At the r²SCAN level, Ta2CoRh [P4/mmm, #123] shows a ⟨V_Bader⟩(Ta) of 14.2 Å^3, a ⟨V_Bader⟩(Co) of 13.9 Å^3 and a ⟨V_Bader⟩(Rh) of 17.7 Å^3.
According to r2SCAN+rVV10, La6SbP3S2 [C2/m, #12] has a La 5d projected DOS at the Fermi level (states/eV per La atom) of 0.48, a La 4f projected DOS at the Fermi level (states/eV per La atom) of 0.071, a Sb 5s projected DOS at the Fermi level (states/eV per Sb atom) of 0.002, a Sb 5p projected DOS at the Fermi level (states/eV per Sb atom) of 0.12, a P 3p projected DOS at the Fermi level (states/eV per P atom) of 0.065 and a S 3p projected DOS at the Fermi level (states/eV per S atom) of 0.049.
At the r2SCAN+rVV10 level, Ca2HgSb [Amm2, #38] shows a Drude plasma energy ħΩ_p of 2.76 eV, a root mean square (RMS) electron velocity on the Fermi surface of 6.06 ×10⁵ m/s, a bulk resistivity × electron mean free path of 41.9 ×10⁻¹⁶ Ω m², a minimum plasma frequency of 1.12 eV, a maximum plasma energy ħω_p of 4.49 eV and a ρλ along the most favorable axis of 17.0 ×10⁻¹⁶ Ω m².
At the r²SCAN level, Mn3Pt12In [P4/mmm, #123] shows a Mn 3d projected DOS at the Fermi level (states/eV per Mn atom) of 0.19, a Pt 5d projected DOS at the Fermi level (states/eV per Pt atom) of 0.82, an In 5s projected DOS at the Fermi level (states/eV per In atom) of 0.11 and an In 5p projected DOS at the Fermi level (states/eV per In atom) of 0.099.
At the r²SCAN level, Ca2Ir3ZnAl4 [P-4m2] shows a Re(ε) at 633 nm of -11 and an imaginary part of the dielectric constant at a wavelength of 633 nm of 16.
At the r2SCAN+rVV10 level, K3CeNp2S6 [C2/m, #12] shows a 3p-projected electron count per K site in the occupied bands of 6.0, a normalized first moment of the occupied K 3p projected density of states about the VBM of -14.64 eV, a 5d-projected electron count per Ce site in the occupied bands of 1.7, a 4f-projected electron count per Ce site in the occupied bands of 1.2, a normalized first moment of the occupied Ce 4f projected density of states about the VBM of -0.25 eV and a 6d-projected electron count per Np site in the occupied bands of 1.9.
According to r²SCAN, dipotassium heptafluoroniobate (K2NbF7) [P2_1/c, #14] has an electric field gradient (EFG) V_zz at niobium nuclei of 6.12 ×10²¹ V/m², an asymmetry parameter of the electric field gradient at Nb of 0.42, an abs(C_Q) for Nb of 47.3 MHz and a highest Nb NQR frequency of 7.77 MHz.
According to r²SCAN, Sc8C5 [C2/m] has a lightness in the CIE L*a*b* color space of 68, an a* coordinate in CIELAB color space of 0.00, a CIELAB b* of 4 and a CIE 1976 a,b chroma of 4.
At the r²SCAN level, EuAu2 [Imma] shows a second-order elastic constant C44 of 22.1 GPa, a second-order elastic constant C55 of 21.0 GPa and a second-order elastic constant C66 of 21.5 GPa.
At the r²SCAN level, MgAg9In2 [P4/mmm, #123] shows a volume-normalised absorption cross-section of a small spherical particle in water over 400–700 nm of 22 μm²/μm³ and a volume-normalised absorption cross-section of a small spherical particle in water over 700–1350 nm of 1.5 μm²/μm³.
At the r²SCAN level, CaGa2Bi [P4/mmm] shows an electronic density of states N(E_F) with SO coupling of 0.47 per eV per atom.
At the r2SCAN+rVV10 level, Y8Te3Se3S [R-3m, #166] shows an average QTAIM charge of Y of 1.54 e, an average QTAIM charge of Te of -1.61 e, an average QTAIM charge of Se of -1.86 e and an average QTAIM charge of S of -1.92 e.
According to r²SCAN, In6GaSn [P-1, #2] has a 450 nm reflectance of 86 %, a 550 nm reflectance of 85 %, a 633 nm reflectance of 84 % and a 650 nm reflectance of 83 %.
At the r2SCAN+rVV10 shifted to the HSE06 gap level, PbGa2NpCl8 [P2/m] shows a long-wavelength index of refraction of 2.00, a clamped-ion dielectric permittivity ε(∞) of 3.98, a RI at 589 nm of 2.29, a static electronic birefringence of 0.147, a birefringence Δn at 589 nm of 0.354 and a photon energy at which the direct absorption coefficient reaches 1 μm⁻¹ of 2.03 eV.
According to r²SCAN, La3Cu7Zn2 [R-3m] (remark: metallic, and in good metals electrons carry most of the heat) has a Pugh ratio (K/G) of 2.85, a speed of sound (longitudinal) of 3.91 km s⁻¹, a v_t of 1.91 km s⁻¹, an average speed of sound of 2.15 km s⁻¹, a Debye temp. of 247 K and a κ_min of 0.64 W/(m K).
At the r²SCAN level, calcium pyroniobate (Ca2Nb2O7) [C2/m, #12] shows a hole mass 4° off the c-axis of 2.3 m_e, a hole effective mass at 4° from the a* axis of 3.2 m_e and an effective mass of holes in the b direction of 5.6 m_e.
According to r²SCAN, PdIn3Sn [C2/m, #12] has a Re(ε) at 633 nm of -21 and an imaginary part of the dielectric constant at a wavelength of 633 nm of 25.
According to r²SCAN, Ca10Ge6F [I-42m] has a ρλ product along the least favorable axis of 82.5 ×10⁻¹⁶ Ω m² and a degree of transport spin polarisation of -39 %.
At the r2SCAN+U level, AlCrF5 [Immm] shows a local magnetic moment on Cr of 3.12 μB.
At the r²SCAN level, CrRh5Al4 [P4/mmm, #123] shows a largest sphere-integrated spin magnetic moment of 3.14 μB.
According to r²SCAN, Fe5Co [P2/m, #10] has a 3d-projected electron count per Fe site in the occupied bands of 6.8, a mean energy of the filled iron 3d states measured from the Fermi level of -2.40 eV, a 3d-projected electron count per Co site in the occupied bands of 7.7 and a mean energy of the filled cobalt 3d states measured from the Fermi level of -2.72 eV.
At the r²SCAN level, Zn2(PO4)F [C2/c, #15] shows a 2p-projected electron count per F site in the occupied bands of 5.8 and a normalized first moment of the occupied F 2p projected density of states about the VBM of -3.30 eV.
According to r2SCAN+rVV10, Rb3UNp3S8 [R-3m, #166] has a 5f-projected electron count per Np site in the occupied bands of 4.2, a normalized first moment of the occupied Np 5f projected density of states about the VBM of -0.79 eV, a 3p-projected electron count per S site in the occupied bands of 4.7 and a normalized first moment of the occupied S 3p projected density of states about the VBM of -3.28 eV.
At the r2SCAN+rVV10 level, palladium(II) fluorosulfate (PdS2O6F2) [P-3, #147] shows an average electron effective mass of 35.00 m_e.